DFT results

We ran r2SCAN+rVV10 on the reaction S (adatom) + Si (top layer) → S (top layer) + Si (adatom) (incorporation of an adatom) on clean Si(001)-2×1, strained by −3.0% in its plane (2.22 nm² cell) (remark: not checked against measurements) and found that its incorporation energy (negative if favourable) is 0.21 eV. When the reaction Mg (adatom) + Ga (top layer) → Mg (top layer) + Ga (adatom) (incorporation of an adatom) on GaSb(110) surface without adsorbates (surface cell area 1.58 nm²) is calculated with rev-vdW-DF2//r2SCAN+rVV10 (remark: not checked against measurements; includes a rearrangement of the surface), the incorporation energy (negative if favourable) is -0.28 eV. When the reaction Ga (adatom) + As (top layer) → Ga (top layer) + As (adatom) (incorporation of an adatom) on clean Si(001)-2×1, with its top layer of As (2.36 nm² cell) is calculated with r2SCAN+rVV10 (remark: not checked against measurements), the incorporation energy (negative if favourable) is 0.24 eV.